slab of Al₀.₂₅Ga₀.₇₅N with Si₃N₄-covered polar faces, N atom (bonded to 2 Al at 1.80 to 1.81 Å and 1 Ga at 1.84 Å; 0.0 Å from the defect's centre; 0.9 Å into the Al0.25Ga0.75N from the interface at the N face (000-1) of Al0.25Ga0.75N) at an N dangling bond (backed by two Al and one Ga) (charge -1; 0.9 Å into the Al0.25Ga0.75N from the interface at the N face (000-1) of Al0.25Ga0.75N) in a stack by PBEsol ΔSCF on HSE06 geometries (remark: atoms' shifts narrowly missed their lab check; one small model of the interface) => core-level N 1s binding-energy shift (relative to the same atom without the defect) -2.74 eV, initial-state part of the N 1s shift (relative to the same atom without the defect) -2.24 eV, final-state (screening) part of the N 1s shift (relative to the same atom without the defect) -0.50 eV
clean Ir(111), Cl atom (bonded to Ta) of intact adsorbed TaCl5, at a coverage of 0.98/nm² by RPBE ΔSCF on r²SCAN+rVV10 geometries (remark: not checked against measurements; a charge-transfer final state, so the main line may lie higher) => core-level Cl 2p3/2 binding-energy shift (relative to Cl bonded to Ta in gaseous TaCl5, a mean over 5 such atoms, after adding the adsorbate-free surface's work function) -2.51 eV
TiSi (titanium monosilicide) (space group #62), Ga diffusing interstitially, axes b < c < a by RPBE on r²SCAN geometries (remark: not checked against measurements) => migration barrier (along [010]) 1.93 eV, migration barrier (in all three dimensions) 2.02 eV, solution energy at the highest saddle (against bulk Ga) 5.89 eV, energy of the true interstitial above the lowest form, where it takes a host atom's site 0.31 eV, migration barrier as a true interstitial, never resting on a host atom's site 1.62 eV
clean (101̄0)-oriented GaN surface, surface Ga atom (bonded to 3 N, and to F of the adsorbate; 0.1 Å below the adsorbate-free surface's top heavy atom; Ga-N 1.83 to 1.93 Å, Ga-adsorbate F 2.04 Å) beside intact adsorbed SiF4, at a coverage of 1.01/nm² by r²SCAN ΔSCF on r²SCAN+rVV10 geometries (remark: its lab check passed, but had no case like this; partly dissociated, with a bond stretched by over 18%) => core-level Ga 2p3/2 binding-energy shift (relative to the substrate's own line) 0.59 eV, initial-state part of the Ga 2p3/2 shift (relative to the substrate's own line) 0.29 eV, final-state (screening) part of the Ga 2p3/2 shift (relative to the substrate's own line) 0.30 eV
amorphous In₂O₃, O atom (bonded to 4 In; 2.85 Å from the defect) at an O vacancy holding one H (charge +1; as H on metal; the missing O was bonded to 4 In; nearest metals In at 2.0 Å, In at 2.4 Å, In at 2.5 Å, In at 2.6 Å and In at 3.4 Å) by LAK on r²SCAN geometries (remark: such values missed their lab check; a learned potential made the glass) => quadrupole coupling C_Q of ¹⁷O -1.47 MHz
monoclinic HfO2 (space group P21/c), Sc on Hf's site next to Zr on Hf's site, charge +1, spin 1, about C1 symmetry, nucleus: O with 2 Hf at 2.16 to 2.26 Å and 1 Sc at 2.19 Å, 2.73 Å from the atom with the most spin by r²SCAN on HSE06 geometries (remark: in a test radical the isotropic part was over 25% off the all-electron value) => isotropic ¹⁷O hyperfine coupling a -44.7 MHz, axial ¹⁷O hyperfine coupling b (A∥ = a + 2b) -48.2 MHz
an adlayer of C2H5 on Al/Cu-terminated θ-CuAl2(101), 1.41 nm² cell by r²SCAN+rVV10//rev-vdW-DF2 (remark: not checked against measurements; the surface itself rearranges; at best metastable in rev-vdW-DF2; may be far too high, as forms that rebuild the surface were set aside) => mean formation energy per adsorbate (9.2 per nm², against CH4(g) and H2(g)) 1.80 eV, mean formation energy per adsorbate (9.9 per nm², against CH4(g) and H2(g)) 1.99 eV
polar Pca2_1 Hf₀.₅Zr₀.₅O₂(001) slab between the Ti faces of two TiC(111) electrodes shorted together, 8 cation planes thick, ordered alloy, rock-salt TiC strained to fit the film, abrupt single-domain model, polarization counted from cubic fluorite, polarized from bottom to top, with one O moved from the film's outermost layer into the electrode at the bottom interface, one per 79 Å², neutral cell, planes counted from the interface that the polarization points away from by r²SCAN+rVV10 (remark: not checked against measurements; an electrode reconstructed; the defect may be spread over several sites; the film became distorted at an interface) => mean cation Bader charge in cation plane 7 2.53 e, mean cation Bader charge in cation plane 8 1.95 e